First-principles data

compound, symmetry, system, method, nearest Ar–N separation [Å], nearest Ar–Zr separation [Å], off-center displacement of Ar from the vacancy at the nearest ideal N site [Å]
ZrN, Fm3̄m, "point defect Arᵢ, most stable site, Ar takes a site of N and pushes that atom out, Ar next to 4 N and 6 Zr, host N displaced off the lattice sites", r²SCAN, 2.33, 2.40, 0.56